At the r2SCAN meta-GGA level, zircon lutetium orthovanadate shows a shear modulus G of 58 GPa and a Young modulus of 154 GPa.
At the r2SCAN meta-GGA level, MgZn7Pd2O10 in Pmm2 shows a shear modulus G of 38 GPa and a Young modulus of 105 GPa.
According to r2SCAN meta-GGA, CaHfSi2O7 in C2 has a shear modulus G of 69 GPa and a Young modulus of 180 GPa.
According to r2SCAN meta-GGA, MgZnIn4Ge2P8 in P-42m has a shear modulus G of 38 GPa and a Young modulus of 97 GPa.